At the PBEsol + Boltzmann transport with a constant mean free path level, hexagonal Zr₅Al₃C [P6₃/mcm] (after r2SCAN structural relaxation) (remark: the same calculation in r2SCAN missed its lab check; so anisotropic that a polycrystal's value can lie far from the mean) shows an ordinary Hall coefficient R_0 at 295 K in a weak field parallel to a (negative for electron-like carriers) of -3.60 ×10⁻¹⁰ m³/C, a 295 K low-field ordinary Hall coefficient (B along c, electrons negative, holes positive) of 12.9 ×10⁻¹⁰ m³/C and a direction-averaged ordinary low-field Hall coefficient R_H at 295 K (negative for electrons) of 1.90 ×10⁻¹⁰ m³/C.